First-principles data

r2SCAN+rVV10 run on bare Cu2O(111), surface Cu atom (bonded to O; 2.8 Å below the adsorbate-free surface's top heavy atom) beside reacted Si2Cl6 (split into Cl4Si2 (on Cu and O) and 2 × Cl (on Cu)), coverage 0.81 per nm² (remark: another termination may be more stable; the surface is metastable, as it has a lower form; other products may be lower) finished: Cu-O bond distance = 1.97 Å